Computed values

Crystal  Space group  Functional  Result
InIrSe3  C2, No. 5  r2SCAN+rVV10  average Bader charge of In 1.13 e; average Bader charge of Ir 0.29 e; average Bader charge of Se -0.47 e
CsBa2Co2F11  I-4m2, No. 119  r2SCAN+U  average Bader charge of Cs 0.95 e; average Bader charge of Ba 1.75 e; average Bader charge of Co 1.97 e; average Bader charge of F -0.76 e
Ac4Ir2Se  R-3m  r2SCAN+rVV10  average Bader charge of Ac 1.41 e; average Bader charge of Ir -2.11 e; average Bader charge of Se -1.41 e
BaNiSi  Cmce, No. 64  DFT-r2SCAN  average Bader charge of Ba 1.22 e; average Bader charge of Ni -0.82 e; average Bader charge of Si -0.40 e
GaAl2Te3  C2/m, No. 12  r2SCAN+rVV10  average Bader charge of Ga 0.03 e; average Bader charge of Te -1.08 e
MoPt2  I4/mmm, No. 139  DFT-r2SCAN  average Bader charge of Mo 0.97 e; average Bader charge of Pt -0.48 e
ordered Ba0.5Sr2.5Bi2  C2/m, No. 12  r2SCAN+rVV10  average Bader charge of Ba 1.21 e; average Bader charge of Sr 1.35 e; average Bader charge of Bi -1.99 e
C8H15ClFNO4  P-1, No. 2  r2SCAN+rVV10  average Bader charge of C 0.64 e; average Bader charge of H 0.15 e; average Bader charge of O -1.18 e; average Bader charge of N -1.15 e; average Bader charge of Cl -0.77 e; average Bader charge of F -0.68 e
C9H14O2  P21, No. 4  r2SCAN+rVV10  average Bader charge of C 0.17 e; average Bader charge of H 0.06 e; average Bader charge of O -1.21 e
Ag2ZnSiTe4  I-4  r2SCAN+rVV10  average Bader charge of Ag 0.15 e; average Bader charge of Zn 0.58 e; average Bader charge of Si 0.90 e; average Bader charge of Te -0.44 e
TlSrFe2Cl8  C2/m  r2SCAN+U+rVV10  average Bader charge of Tl 0.81 e; average Bader charge of Sr 1.65 e; average Bader charge of Fe 1.50 e; average Bader charge of Cl -0.68 e
Y6RuAg5  Cmmm  DFT-r2SCAN  average Bader charge of Y 1.57 e; average Bader charge of Ru -2.20 e; average Bader charge of Ag -1.45 e
V6MnRu  Amm2  DFT-r2SCAN  average Bader charge of V 0.43 e; average Bader charge of Mn -0.82 e; average Bader charge of Ru -1.75 e
Ta2Ni3B2  Cmmm, No. 65  DFT-r2SCAN  average Bader charge of Ta 1.47 e; average Bader charge of Ni -0.31 e; average Bader charge of B -1.00 e
Sc2CSe  P63/mmc  DFT-r2SCAN  average Bader charge of Sc 1.75 e; average Bader charge of C -2.19 e; average Bader charge of Se -1.32 e
Ca5Sn3  P63/mcm, No. 193  DFT-r2SCAN  average Bader charge of Ca 1.34 e; average Bader charge of Sn -2.23 e
CaLaCuGa  F-43m  DFT-r2SCAN  average Bader charge of Ca 1.32 e; average Bader charge of La 1.23 e; average Bader charge of Cu -1.09 e; average Bader charge of Ga -1.47 e
Ba4Ag2Au5  P2/m  DFT-r2SCAN  average Bader charge of Ba 1.34 e; average Bader charge of Ag -0.45 e; average Bader charge of Au -0.89 e
Rb2Bi2S3F2  C2/m, No. 12  r2SCAN+rVV10  average Bader charge of Rb 0.86 e; average Bader charge of Bi 1.53 e; average Bader charge of S -1.05 e; average Bader charge of F -0.80 e
Na2Rh2GeS6  C2/m  DFT-r2SCAN  average Bader charge of Na 0.86 e; average Bader charge of Rh 0.64 e; average Bader charge of Ge 1.37 e; average Bader charge of S -0.73 e
LaPt4Al  Cmmm, No. 65  DFT-r2SCAN  average Bader charge of La 1.73 e; average Bader charge of Pt -0.95 e; average Bader charge of Al 2.07 e
La3Co2Ge4  C2/m  DFT-r2SCAN  average Bader charge of La 1.40 e; average Bader charge of Co -0.28 e; average Bader charge of Ge -0.91 e
Ni(IO3)2·4H2O  P21/c, No. 14  r2SCAN+rVV10  average Bader charge of Ni 1.39 e; average Bader charge of H 0.64 e; average Bader charge of I 2.68 e; average Bader charge of O -1.19 e
HfZn2Al5  C2/m  DFT-r2SCAN  average Bader charge of Hf 0.70 e; average Bader charge of Zn -0.64 e; average Bader charge of Al 0.12 e
RbIn2NpCl6  R3  r2SCAN+U  average Bader charge of Rb 0.88 e; average Bader charge of In 0.80 e; average Bader charge of Np 2.10 e; average Bader charge of Cl -0.76 e
Ca3MgIn12  P4/mmm, No. 123  DFT-r2SCAN  average Bader charge of Ca 1.30 e; average Bader charge of Mg 1.48 e; average Bader charge of In -0.45 e
Hf4RhPd  Cmmm  DFT-r2SCAN  average Bader charge of Rh -1.71 e; average Bader charge of Pd -1.44 e
La4Y3Mg  P4/mmm, No. 123  DFT-r2SCAN  average Bader charge of La 0.18 e; average Bader charge of Y -0.03 e; average Bader charge of Mg -0.59 e
GdIrGe  Pnma  DFT-r2SCAN  average Bader charge of Gd 1.56 e; average Bader charge of Ir -1.36 e; average Bader charge of Ge -0.20 e
Ca2MoO4F  C2/m, No. 12  r2SCAN+U  average Bader charge of Ca 1.61 e; average Bader charge of Mo 2.58 e; average Bader charge of O -1.24 e; average Bader charge of F -0.84 e
C20H12CuN2O4  C2/c  r2SCAN+rVV10  average Bader charge of N -1.33 e; average Bader charge of H 0.10 e; average Bader charge of Cu 1.16 e; average Bader charge of C 0.26 e; average Bader charge of O -1.23 e
Y2Ag5  Ibam, No. 72  DFT-r2SCAN  average Bader charge of Y 1.69 e; average Bader charge of Ag -0.67 e